ordered Mg0.5Hg0.25Zn0.25Se (I-42m) | r2SCAN+rVV10 | G: 18 GPa | Young modulus: 49 GPa
BaHf(BO3)2 (R-3) | r2SCAN | K_0: 100 GPa
As2Na2Ta (Ibam) | PBEsol | calculated band gap: 0.00 eV
BeCN2 (Cmc21) | r2SCAN+rVV10 | K_0: 205 GPa
dinickel germanide (Pnma), compare: mixture | BEEF-vdW against the same mixture | BEEF-vdW decomposition energy ΔE_d (compound minus competing-phase mixture): -3 meV per atom
GaInS3 (Cmc21) | the study of doping limits (r2SCAN+rVV10, against HSE06's band edges) | p-type Fermi-level pinning energy above the valence-band maximum: 0.66 eV | n-type doping limit below the CBM: -0.18 eV | doping limit (lesser of n-type and p-type): -0.18 eV
Ac2CoO4 (I4/mmm) | r2SCAN | ρ: 8.61 g/cm3 | formation energy with respect to competing phases: 55 meV per atom | E_coh: 6.17 eV atom⁻¹
InSe7Ta16 (P4mm) | r2SCAN+rVV10 | K_0: 102 GPa
Ca5Sn2(1 1 2) surface (Cccm) | r2SCAN | workfunction: 3.12 eV
Zr36IrAl17C18 (P-6m2) | r2SCAN | calculated band gap: 0.00 eV
AlIrMo2O12Y2 (P21) | r2SCAN | ρ: 6.33 g/cm3 | formation energy with respect to competing phases: 49 meV per atom | E_coh: 6.19 eV atom⁻¹
B6HfTi2(10-11) surface (R-3m) | r2SCAN | workfunction: 3.59 eV
C2LiLuN4 (Pbcn) | r2SCAN+rVV10 | heat of formation: -0.90 eV atom⁻¹
Zr3N4 (Pnma), (201) surface | r2SCAN (remark: may be polar) | γ_surf: 1.92 J/m^2
YSc2O4 (Cmcm), (130) surface | r2SCAN | workfunction: 2.64 eV
Al3Li3Se4SiTe4(0 1 1) surface (P2) | r2SCAN+rVV10 | γ_surf: 0.53 J/m^2
KO3W (Pm-3m) | r2SCAN | G: 137 GPa | Young modulus: 342 GPa
AsSr (P-62m) | r2SCAN | K_0: 43 GPa
CoRuP2 (Pmc21) | r2SCAN | heat of formation: -0.56 eV atom⁻¹
K3NO3PRb (P213) | r2SCAN | ρ: 2.69 g/cm3 | formation energy with respect to competing phases: 60 meV per atom | E_coh: 3.85 eV atom⁻¹
In2Te2S (Imm2) | HSE06 | calculated band gap: 1.82 eV
N3Ti2Zn (R3m), neutral Zn monovacancy, zinc chemical potential at its upper limit | r2SCAN | E_f: 0.26 eV
LiScHf4Zr15O39 (P1), (001) surface | r2SCAN (remark: may be polar) | γ_surf: 1.34 J/m^2
NdRu2Si(0 1 0) surface (Cmcm) | RPBE | adsorption energy of intact N2 (RPBE): -0.61 eV